Calculated properties

Within LDA, the Ta_Zr defect in Rb2Ag2ZrS2Se2 (C2) (1 of 4 replaced) (remark: doubtful: it includes the strain energy of another functional's geometry) is found to have a substitutional energy of 2.5 eV.

Within r²SCAN, the W_Ti defect (site 1 of 2) in Ti4MoC5 (R-3m) (1 of 16 replaced) is found to have a substitutional energy of 1.4 eV.

Within HSE06, Se substituting for Sb in Sr3BSbO3 (P63/mmc) (1 in 6) (remark: doubtful: it includes the strain energy of another functional's geometry) is found to have a substitutional energy of 0.1 eV.

Within LDA, the Ge_Ga defect (next to 8 Ga, 2 La and 2 Sc) in LaScGa6 (P4/mmm) (1 of 24 replaced) (remark: doubtful: it includes the strain energy of another functional's geometry) is found to have a substitutional energy of 0.1 eV.

Within HSE06, the Si_Ga defect in GaAl2BAs4 (R3m) (1 of 4 replaced) (remark: doubtful: it includes the strain energy of another functional's geometry) is found to have a substitutional energy of 1.7 eV.

Within PET-OMat-S (machine-learned potential), the As_Se defect (next to 3 Cu and 1 Si) in Cu2SiSe3 (Imm2) (1 of 15 replaced) is found to have a substitutional energy of 1.0 eV.

Within optB88-vdW, the Cd_Zn defect in Cu2ZnSiSTe3 (Cm) (1 of 4 replaced) (remark: doubtful: it includes the strain energy of another functional's geometry) is found to have a substitutional energy of 0.1 eV.

Within PET-OMat-S (machine-learned potential), the Zn_Tl defect (6-fold site) in Cs2Tl3Br5 (C2/m) (1 of 9 replaced) is found to have a substitutional energy of 1.2 eV.

Lu substituting for Sr (site 2 of 2) in alpha-SrSiO3 (C2/c) (1 in 6) was studied in SevenNet-0+D3(BJ) (machine-learned potential), where its substitutional energy equals 0.4 eV.

Within r2SCAN+rVV10, the Zn_Ga defect (10-fold site) in ScFeGa3 (Pm-3m) (1 of 18 replaced) is found to have a substitutional energy of 0.3 eV.

The Sc_Ti defect in TiNb3 (Fm-3m) (1 of 8 replaced) was studied in PET-OMat-S (machine-learned potential), where its substitutional energy equals 0.6 eV.

The Sr_Ba defect (6-fold site) in Ba4HfO6 (R-3c) (1 of 16 replaced) was studied in r²SCAN, where its substitutional energy equals -0.6 eV.

Within r2SCAN+D3(BJ), Mo substituting for Mg in zinc-blende MgSe (F-43m) (1 in 27) (remark: doubtful: it includes the strain energy of another functional's geometry) is found to have a substitutional energy of 4.8 eV.

Within r2SCAN+rVV10, the Al_Ga defect in Ta2MoGa (P4/mmm) (1 of 8 replaced) is found to have a substitutional energy of 0.1 eV.

The Br_Se defect (site 5 of 5) in ZrPt3Se5Te3 (P3m1) (1 of 15 replaced) was studied in MACE-MPA-0 (machine-learned potential) (remark: doubtful: it includes the strain energy of another functional's geometry), where its substitutional energy equals -0.3 eV.

Sn substituting for Te in 2H-WTe2 (P63/mmc) (1 in 16) was studied in PBEsol (remark: doubtful: it includes the strain energy of another functional's geometry), where its substitutional energy equals 2.2 eV.